DFT results

* W(110), with half a layer of O in threefold hollows (2×1), Cl atom (bonded to 3 W of the surface) of the adsorbed product of the step TiCl4 → TiCl3* + Cl*, coverage 0.88 per nm²: PBEsol ΔSCF on r²SCAN+rVV10 geometries (remark: its lab check passed, but had no case like this; the product may have lower forms) core-level Cl 2p3/2 binding energy (from the Fermi level, calibrated to one measured line) 199.15 eV
* ZB GaAs, pair made of a Te substitutional on As and a C substitutional on As, charge 0, Cs symmetry, local vibrational mode: the 2nd highest of 3: PBEsol at r²SCAN's lattice harmonic wavenumber (64-site cell, one k-point) 567 cm-1